Calculated properties

Compound; Symmetry; System; Method; Remark; Result
two-atom system of uncharged C and Ag in free space; -; spin-polarized (unrestricted), lowest state found; scalar-relativistic r²SCAN; -; "net number of unpaired spins at a separation of 1.6 Å 3; net number of unpaired spins at a separation of 1.8 Å 3"
amorphous SiO₂ surface bearing 4.1 OH groups per nm²; -; "reaction Mo(CO)6 → Mo(CO)5* + CO at a full inhibitor layer of acetic acid (bound by AcOH + OH* → C2H3O2* + H2O; 3.4 per nm²), 1.45 nm² periodic slab, gas held at 10 Pa"; transition-state theory on rev-vdW-DF2//r²SCAN+rVV10; "not checked against measurements; one patch of a glass that a learned potential made; the slab has a lower form; with estimated vibrations"; base-10 logarithm of the unimolecular rate constant from the adsorbed state in s⁻¹ at 250 °C -2.0
amorphous oxide with a metal composition of In:Ga:Zn = 3:1:2; -; "Zn atom (bonded to 5 O; 3.02 Å from the defect) at interstitial H (charge -1; as H on metal; nearest metals In at 1.8 Å, Zn at 1.8 Å, In at 2.8 Å, Zn at 2.8 Å and Zn at 3.0 Å)"; LAK on r²SCAN geometries; "such values missed their lab check; a learned potential made the glass; usually not the lowest form at this charge; includes a lasting rearrangement of the glass"; ⁶⁷Zn NQCC (C_Q) 28.8 MHz
the aqueous equilibrium [Ti(OH)4(H2O)2] + C4H4O4 ⇌ [TiO(C4H2O4)(H2O)3] + 2 H2O; -; ligand, in any protonation state: maleate; PBE0-D3(BJ)/SMD//B3LYP-D4 with 12 explicit outer waters; not checked against measurements, and ωB97M-V/SMD's mean absolute error on binding constants is 1.8 log units; logarithmic equilibrium constant log K at 25 °C 6.8
aqueous conversion of [La(HO2)3(H2O)3] (roughly tricapped trigonal prismatic, singlet, ligand bound by 3 O and 3 OH, protonated at coordinated O ×3) to [La(HO2)3(H2O)2] (square antiprismatic, singlet, ligand bound by 3 O and 3 OH, protonated at coordinated O ×3); -; "balanced by liquid water; ligand, in any protonation state: peroxide"; LC-ωPBE-D3(BJ)/SMD//B3LYP-D4 with no outer waters; not checked against measurements; standard-state Gibbs free energy change (25 °C) -1.8 kJ/mol
Cl_ad on Co(0001); -; -; RPBE//rev-vdW-DF2; the same calculation in rev-vdW-DF2 missed its lab check on binding energies; "free energy of adsorption with harmonic vibrational contributions at 200 °C and 10 Pa -2.18 eV; free energy of adsorption with harmonic vibrational contributions at 300 °C and 10 Pa -1.97 eV; free energy of adsorption with harmonic vibrational contributions at 400 °C and 10 Pa -1.77 eV"
B2 Mo3; P4/mbm, #127; -; PBEsol + Boltzmann transport; the same calculation in r2SCAN missed its lab check; "a-axis electron mean free path at 295 K, ρλ/ρph 4.56 nm; phonon-limited electron mean free path at 295 K along the c axis, calculated as ρλ divided by the phonon-limited resistivity 3.92 nm; a-axis electron mean free path at 295 K (current-weighted average) 5.07 nm; current-weighted electron mean free path along the c axis at 295 K 4.51 nm"
amorphous Al2O3 with 7.2 OH per nm²; -; "reaction O-H* + AlMe2(OiPr) → O-AlMe2* + iPrOH (AlMe2(OiPr) = isopropoxodimethylaluminium) at a full inhibitor layer of (dimethylamino)trimethylsilane (bound by SiMe3(NMe2) + H* → SiC3H9* + C2H7N; 2.7 per nm²), 1.11 nm² cell, gas at 10 Pa"; transition-state theory on HSE06-D3(BJ)//r²SCAN+rVV10; "not checked against measurements; from a constrained structure, not a true saddle; one patch of a glass that a learned potential made; the slab has a lower form; the top may be a constrained point on the way into the layer; with estimated vibrations"; "log10(r_net / s⁻¹) per site at 150 °C, competing reactions neglected -2.9; log10(r_net / s⁻¹) per site at 250 °C, competing reactions neglected -3.5; log10(r_net / s⁻¹) per site at 350 °C, competing reactions neglected -3.9"
gas-phase reaction Al(CH3O)I2 → AlI2 + CH3O; -; -; ωB97M(2)//PBE0-D3(BJ); not checked against measurements; reaction enthalpy at 298 K 457.6 kJ/mol
(2×2)-O_fcc/Ir(111) at θ_O = 0.25; -; "surface Ir atom (bonded to 9 Ir, and to C of the adsorbate; 1.2 Å below the adsorbate-free surface's top heavy atom; one of 2 alike) beside reacted GaMe3 (split into CH3Ga (on Ir) and 2 × CH3 (on Ir)), at a coverage of 0.98/nm²"; r²SCAN on r²SCAN+rVV10 geometries; other products may be lower; "ground-state QTAIM charge of Ir 0.09 e; atoms-in-molecules (AIM) charge on Ir with the core vacancy present and its charge counted -0.10 e"
bare Ge(100)-p(2×2) buckled-dimer surface; -; "etch step (*Ge)2(*GeCl)GeCl → the surface without it + GeCl2(g) (GeCl2 leaving, with its neighbour's Cl; once the site has reacted with 1 Cl2), surface unit cell of 1.28 nm²"; rev-vdW-DF2//r²SCAN+rVV10; "not checked against measurements; for the first to leave a perfect terrace; it's only for a move to another site; other bonds change too"; ΔEr for forming the adsorbed products, before they desorb 1.63 eV
clean W(110) surface; -; full inhibitor layer of 3-hexyne (bound by hexyne → C6H9* + ½ H2), in-plane cell area 1.48 nm², areal density of 3.4 molecules/nm²; r²SCAN+rVV10; -; "diameter of the largest gap after removing the most weakly bound molecule 3.5 Å; fractional coverage based on van der Waals radii 0.96; widest opening diameter 1.0 Å; average height of each molecule's highest atom above the surface 4.8 Å"
bare InP (001) slab with a mixed-dimer 2×4 reconstruction; -; "reaction Ga(C2H5)3(g) → Ga(C2H5)2* + C2H5* (dissociative adsorption; Ga(C2H5)2 goes to the P atom and C2H5 to the In atom) at the two atoms of one dimer (bare In and bare P), surface cell area 2.77 nm²"; transition-state theory on HSE06-D3(BJ)//r²SCAN+rVV10; "r2SCAN+rVV10 missed its lab check on barriers; a lower path may exist"; "base-10 logarithm of the rate constant (s⁻¹) at 400 °C, with the adsorbed state as the initial state 9.0; base-10 logarithm of the rate constant (s⁻¹) at 550 °C, with the adsorbed state as the initial state 9.8; base-10 logarithm of the rate constant (s⁻¹) at 700 °C, with the adsorbed state as the initial state 10.2"
Rh2 Si2 Y1; I4/mmm, #139; -; r²SCAN + Boltzmann transport; this method missed its lab check; "a-axis phonon-limited resistivity at 373 K 32.9 μΩ cm; electron-phonon resistivity at 373 K along [001] 15.4 μΩ cm; phonon-limited electrical resistivity at 373 K, averaged over directions 23.8 μΩ cm"
indium zinc oxide (amorphous, 1 In per 1 Zn); -; "O atom (neighbours Zn at 2.07 Å (which has 4 O), In at 2.13 Å (5 O), In at 2.14 Å (5 O), In at 2.14 Å (5 O); 2.26 Å from the defect) at an O vacancy (charge +2; the missing O was bonded to 4 In; nearest metals In at 2.3 Å, In at 2.3 Å, In at 2.3 Å, In at 2.5 Å and In at 3.3 Å)"; HSE06 ΔSCF on r²SCAN geometries; "not checked against measurements; a learned potential made the glass; the structure isn't a minimum in HSE06; includes a lasting rearrangement of the glass; without the cell's charged background, about 0.2 eV higher per unit of positive charge"; ΔBE(O 1s) relative to the O mean in the defect-free film 0.57 eV
dissociation of adsorbed NHN into adsorbed N₂ and H on Ni(111); -; -; rev-vdW-DF2; not checked against measurements; surface reaction energy ΔE, each adsorbate in its own cell -1.10 eV